Simulation summary

At the DFT (r2SCAN) level, orthorhombic YbNiSi (Pnma, orthorhombic) shows an E_f of -0.70 eV/atom.

According to QSGW, LaAlH6 (R-3m) has a calculated band gap of 4.51 eV.

At the r2SCAN+U level, RbMnFeF6 (Imma) shows a ρ_calc of 3.53 g/cc and a formation energy ΔE_cp relative to the most competing phases of 6 meV per atom.

According to hybrid DFT (HSE06), monoclinic BiReO4(TeO3) (P2_1, monoclinic) has a calculated band gap of 4.17 eV.